Calculated properties

Calculations on Mg<sub>2</sub>In<sub>4</sub>AlZnSn<sub>4</sub> (space group No. 23) (under biaxial strain of -1.5% in the (010) plane, other dimensions fixed) with hybrid DFT (HSE06) yield a ⟨σ<sub>∥</sub>⟩ (tension positive) of -1.792 GPa.

With PET-MAD-S 1.6 (machine-learned potential), we obtain for RhIn<sub>2</sub> (space group No. 70) a Voigt–Reuss–Hill shear modulus of 33.85 GPa, an isotropic Young's modulus in the Voigt–Reuss–Hill (VRH) scheme of 90.70 GPa, a Hill-averaged Poisson ratio of 0.340, a longitudinal wave velocity of the polycrystalline aggregate of 3.857 km s⁻¹, a transverse acoustic velocity v<sub>T</sub> in polycrystalline form of 1.900 km s⁻¹ and a Debye temperature from elastic constants of 235.4 K.

Calculations on Li<sub>2</sub>SnF<sub>6</sub> (space group No. 149) with MS-B86bl yield a ΔE<sub>f</sub> of -2.57 eV per atom.

Calculations on HCl (space group No. 225) (under 1.5 GPa) with r²SCAN+rVV10 yield a DOS near E<sub>F</sub> (about ±0.2 eV) of 0.285 states/eV per atom, a Fermi velocity averaged over the Fermi surface of 3.053 10⁵ m/s and a relative enthalpy ΔH vs. the Pnma polymorph of 1220 meV atom⁻¹.

Calculations on Na2TlPSe4 (space group I-42m) with hybrid DFT (HSE06) yield a volume per atom of 28.8 A^3/atom.

With DFT (r2SCAN), we obtain for La<sub>2</sub>Pt<sub>3</sub>Hg<sub>3</sub> (space group No. 38) a lattice parameter a of 4.575 angstrom, a b of 6.165 angstrom, a c-axis lattice parameter of 13.10 angstrom, a density of 13.17 g/cc, a mean nearest-neighbour (NN) spacing of 2.912 angstrom and a shortest Pt–X distance (X in the first shell) of 2.832 angstrom.

Calculations on RbGaBr<sub>6</sub> (space group No. 1) with DFT (r2SCAN) yield a compression modulus of 6 GPa.

With PET-OMAD-S (machine-learned potential), we obtain for ZrScZn<sub>4</sub> (space group No. 186) an elastic tensor component C<sub>44</sub> of 47.08 GPa, a Hill-averaged Poisson ratio of 0.280, a longitudinal wave velocity of the polycrystalline aggregate of 4.848 km s⁻¹, a transverse acoustic velocity v<sub>T</sub> in polycrystalline form of 2.678 km s⁻¹ and a Debye temperature from elastic constants of 352.0 K.

With SOGGA11, we obtain for MnFe<sub>3</sub>In<sub>4</sub> (space group No. 123) a magnetic moment of 1.30 μB/atom.

Calculations on Ba3YZn4 (space group P4/mmm) with SevenNet-0 (machine-learned potential) yield a lowest optical phonon frequency at Γ (imaginary shown as negative) of 26.98 cm⁻¹.

With DFT (r2SCAN), we obtain for Al<sub>2</sub>GeSe (space group No. 122) (-0.8% isotropic strain within the (001) plane) a reciprocal of the direction-averaged inverse hole effective mass of 0.501 m_e, a total energy per atom referenced to zero strain of 1.027 meV atom⁻¹ and a ⟨σ<sub>∥</sub>⟩ (tension positive) of -0.836 GPa.

With hybrid DFT (HSE06), we obtain for YbBr<sub>2</sub> (space group No. 58) (remark: 4f levels left out) a calculated band gap E<sub>g</sub> of 5.77 eV.